Calculated properties

## ZnSe (F-43m) with 6.25% of the Se atoms replaced by N (1.4×10²¹ cm⁻³), non-SOC calculation, ordered array of neutral impurities, host at its undoped r2SCAN lattice constants
TASK on r2SCAN geometries results
remark: not checked against measurements
p/N_A: 1

## AlSb (F-43m) with 6.25% of the Al atoms replaced by Be (1.1×10²¹ cm⁻³), ordered neutral dopants, r2SCAN+rVV10 lattice parameters of the pristine host, spin-orbit coupling neglected
TASK on r2SCAN geometries results
remark: not checked against measurements
p/N_A: 1

## C-doped AlAs (F-43m, 6.8×10²⁰ cm⁻³, 3.12% of As sites substituted), non-SOC calculation, ordered array of neutral impurities, host at its undoped r2SCAN lattice constants
r2SCAN results
remark: not checked against measurements
p/N_A: 1

## 1.56 at.% Zn-substituted Ge (Fd-3m, impurity density 6.8×10²⁰ cm⁻³), periodic dopants in the neutral charge state, undoped r2SCAN lattice vectors, spin-orbit effects omitted, bottom of the conduction band taken at L
r2SCAN results
remark: not checked against measurements
p/N_A: 2

## Zn-doped GaP (F-43m, 7.7×10²⁰ cm⁻³, 3.12% of Ga sites substituted), non-SOC calculation, ordered array of neutral impurities, host at its undoped r2SCAN lattice constants
LAK on r2SCAN geometries results
remark: not checked against measurements
p/N_A: 1

## AlP (F-43m) with Be on 6.25% of the Al sites (1.5×10²¹ cm⁻³), periodic array of neutral dopants, at the undoped r2SCAN lattice, no spin-orbit coupling
TASK on r2SCAN geometries results
remark: not checked against measurements
p/N_A: 1

## 3C-SiC (F-43m) with Be on 3.12% of the Si sites (1.5×10²¹ cm⁻³), periodic array of neutral dopants, at the undoped r2SCAN lattice, site symmetry 3m, no spin-orbit coupling
LAK on r2SCAN geometries results
remark: not checked against measurements; another form is close in energy, and other methods may prefer it; one dopant per cell can't show mixed charge states
p/N_A: 1